DFT results

r2SCAN run on HgCd2MgSe4 (I-42m), -1.2% biaxial strain in the (001) plane (remark: without LO-TO splitting) finished: ω_max(Γ) = 289 cm^-1
PBEsol run on ZrTi2InB (P4/mmm) (remark: without LO-TO splitting) finished: ω_max(Γ) = 667 cm^-1
PBEsol run on Ga5N3As2 (R3m), on the lattice of Ga5N3P2 (remark: without LO-TO splitting) finished: ω_max(Γ) = 658 cm^-1
PBEsol run on Sn2ScLiO6 (R3) (remark: without LO-TO splitting) finished: ω_max(Γ) = 671 cm^-1
PBEsol run on AlSiCN (P3m1) (remark: without LO-TO splitting) finished: ω_max(Γ) = 792 cm^-1
HSE06 run on Ag3PS4 (P-43m), +1% biaxial strain in the (111) plane (remark: without LO-TO splitting) finished: ω_max(Γ) = 500 cm^-1
r2SCAN run on tetragonal Fe2B (I4/mcm), at 16 GPa (remark: without LO-TO splitting) finished: ω_max(Γ) = 630 cm^-1
PET-OMAD-S (machine-learned potential) run on Sn5S4Se (I4/mmm) (remark: without LO-TO splitting) finished: ω_max(Γ) = 195 cm^-1
PET-MAD-S 1.6+D3(BJ) (machine-learned potential) run on In2TeS4 (C2/m) (remark: without LO-TO splitting) finished: ω_max(Γ) = 361 cm^-1
r2SCAN run on CsTlIn2Cl4 (P2/m) (remark: without LO-TO splitting) finished: ω_max(Γ) = 154 cm^-1
LDA run on CdIn2F4 (I4/mmm) (remark: without LO-TO splitting) finished: ω_max(Γ) = 367 cm^-1
r2SCAN+rVV10 run on WZrSe3Te (P3m1) (remark: without LO-TO splitting) finished: ω_max(Γ) = 286 cm^-1
r2SCAN run on CuBa3N2O (P4/mmm) (remark: without LO-TO splitting) finished: ω_max(Γ) = 656 cm^-1
PBEsol run on Heusler GaNi2Ti (Fm-3m) (remark: without LO-TO splitting) finished: ω_max(Γ) = 255 cm^-1
rVV10 run on ordered In0.75Ga0.25S (R3m) (remark: without LO-TO splitting) finished: ω_max(Γ) = 293 cm^-1
r2SCAN run on Mn2SrBa2O8 (R-3m), +1.5% biaxial strain in the (0001) plane, other dimensions held (remark: without LO-TO splitting) finished: ω_max(Γ) = 868 cm^-1
LDA run on PtRh2Ru (I-4m2) (remark: without LO-TO splitting) finished: ω_max(Γ) = 234 cm^-1
r2SCAN+D3(BJ) run on ordered Sn0.25Ge0.75S2 (C2/m), on the lattice of SnPt3S8 (remark: without LO-TO splitting) finished: ω_max(Γ) = 383 cm^-1
PBEsol run on SnCdCu2S2Se2 (Fmm2) (remark: without LO-TO splitting) finished: ω_max(Γ) = 307 cm^-1
r2SCAN+D3(BJ) run on NbReS3Se (P3m1) (remark: without LO-TO splitting) finished: ω_max(Γ) = 408 cm^-1
MACE-MPA-0 (machine-learned potential) run on V3Cr (Immm) (remark: without LO-TO splitting) finished: ω_max(Γ) = 303 cm^-1
r2SCAN run on SnMgCuAgTe4 (I-4) (remark: without LO-TO splitting) finished: ω_max(Γ) = 254 cm^-1
r2SCAN run on η-AuSn4 (Ccce), +1.6% uniaxial strain along [100], other dimensions held (remark: without LO-TO splitting) finished: ω_max(Γ) = 130 cm^-1
optB88-vdW run on PdSrP (P63/mmc) (remark: without LO-TO splitting) finished: ω_max(Γ) = 292 cm^-1